Computed values

crystal	case	method	remark	result
HI* → H* + I* on CO-precovered Rh(111) (9.9 CO/nm²)	1.01 nm² cell	rev-vdW-DF2	this method missed its lab check on clean surfaces' barriers; the layer rearranges into a higher form than its reference, and a lower one may exist	reaction barrier measured from the adsorbed reactant 0.59 eV
reaction Si2Cl6* → SiCl2SiCl3* + Cl* on Co/Si-terminated CoSi(100) precovered with 6.8 Cl per nm²	1.17 nm² cell	RPBE//rev-vdW-DF2	the reactant is unbound in this method, so this means little	reaction barrier measured from the adsorbed reactant 3.99 eV
bond cleavage in CH3Br* yielding CH3* and Br* on the Mo/N-terminated (001) facet of β-phase Mo2N	-	r2SCAN+rVV10//rev-vdW-DF2	the same calculation in rev-vdW-DF2 missed its lab check; a structure isn't fully relaxed; may include the slab's own magnetism	reaction barrier measured from the adsorbed reactant 0.10 eV; TS energy vs. gas-phase reactant -0.84 eV
reaction CH2OH* → CHOH* + H* on Si-terminated ZrSi2(021) (axes c < a < b)	-	RPBE//rev-vdW-DF2	-	reaction barrier measured from the adsorbed reactant 1.33 eV
surface step SiH3CH3* → SiH2CH3* + H* on the Si-terminated (011) facet of MnP-structured RhSi (axis convention b < a < c) at 12.6 Si/nm² precoverage	1.58 nm² cell	optB88-vdW//rev-vdW-DF2	the same calculation in rev-vdW-DF2 missed its lab check on clean surfaces' barriers; the search may have missed a lower arrangement of the layer	reaction barrier measured from the adsorbed reactant 0.66 eV; activation barrier for the back reaction starting from separately adsorbed products 1.38 eV; TS energy vs. gas-phase reactant 0.24 eV
reaction Ru(C2H5)Cp(CO)2* → Ru(C2H5)Cp(CO)* + CO* on Ru(10-15) precovered with 8.9 O per nm²	1.69 nm² cell	rev-vdW-DF2	this method missed its lab check on clean surfaces' barriers; the layer rearranges into a higher form than its reference, and a lower one may exist; the layer has a lower arrangement that the search missed; the barrier may be too high, as the path starts above the reactants' lowest state; the search may have missed a lower arrangement of the layer	reaction barrier measured from the adsorbed reactant 0.71 eV
*HN(CH3)2 → *N(CH3)2 + *H on the Co/Si-terminated CoSi2(110) facet	-	optB88-vdW//rev-vdW-DF2	the same calculation in rev-vdW-DF2 missed its lab check	reaction barrier measured from the adsorbed reactant 1.05 eV; TS energy vs. gas-phase reactant -0.26 eV
the reaction Ru(EtCp)2* → Ru(cyclo[C(CHCH3)CHCHCHCH])(EtCp)* + H* on Al-terminated RuAl(100) precovered with 14.9 Al per nm²	1.61 nm² cell	rev-vdW-DF2	this method missed its lab check on clean surfaces' barriers; the barrier may be too high, as the path starts above the reactants' lowest state; the layer is metastable; only an estimate, as no saddle converged	reaction barrier measured from the adsorbed reactant 1.93 eV; TS energy vs. gas-phase reactant 0.96 eV; ΔETS relative to the clean surface (gas-phase reference for both) 0.53 eV
dissociation of adsorbed CpH into adsorbed Cp and H on the Al-terminated NiAl(100) surface	-	rev-vdW-DF2	this method missed its lab check	reaction barrier measured from the adsorbed reactant 1.16 eV; TS energy vs. gas-phase reactant -1.53 eV
reaction Al(CH3)2Cl* → Al(CH3)Cl* + CH3* on Al/Co-terminated CoAl(110) precovered with 3.3 CH2CHCH2 per nm²	0.91 nm² cell	r2SCAN+rVV10//rev-vdW-DF2	the same calculation in rev-vdW-DF2 missed its lab check on clean surfaces' barriers; the barrier may be too high, as the path starts above the reactants' lowest state; the saddle has no imaginary mode on a rigid slab; the slab's lower magnetic state isn't used	reaction barrier measured from the adsorbed reactant 0.63 eV; TS energy vs. gas-phase reactant -1.20 eV; ΔETS relative to the clean surface (gas-phase reference for both) 0.43 eV
the reaction Al(CH3)2F* → Al(CH3)2* + F* on Al-terminated D023-ZrAl3(110)	-	r2SCAN+rVV10//rev-vdW-DF2	the same calculation in rev-vdW-DF2 missed its lab check	reaction barrier measured from the adsorbed reactant 0.58 eV; TS energy vs. gas-phase reactant -1.20 eV
the reaction CHOH* → COH* + H* on Al/Cu-terminated η2-CuAl(001) (axes b < c < a)	-	r2SCAN+rVV10//rev-vdW-DF2	the same calculation in rev-vdW-DF2 missed its lab check	reaction barrier measured from the adsorbed reactant 1.70 eV
bond scission of adsorbed CH3OH that gives CH3* and OH* on the Si-terminated (110) surface of Mo5Si3	-	optB88-vdW//rev-vdW-DF2	the same calculation in rev-vdW-DF2 missed its lab check; a structure isn't fully relaxed	reaction barrier measured from the adsorbed reactant 0.87 eV; TS energy vs. gas-phase reactant 0.20 eV
the reaction SiH3N(C(CH3)(NCH3))(CH3)* → SiH2N(C(CH3)(NCH3))(CH3)* + H* on Ni/Si-terminated NiSi(010) (axes b < a < c)	-	rev-vdW-DF2	this method missed its lab check; it probably has a faster way to split	reaction barrier measured from the adsorbed reactant 0.06 eV; TS energy vs. gas-phase reactant -2.05 eV
*SiH2Cl → *SiHCl + *H on the Si/Ti-terminated Ti5Si3(0001) facet	-	RPBE//rev-vdW-DF2	the program warned about an electronic state	reaction barrier measured from the adsorbed reactant 0.51 eV
HCN* dissociating to CN* + H* on Al/Cu-terminated θ-CuAl2(101)	-	RPBE//rev-vdW-DF2	a much lower path may exist	reaction barrier measured from the adsorbed reactant 1.10 eV; TS energy vs. gas-phase reactant 0.47 eV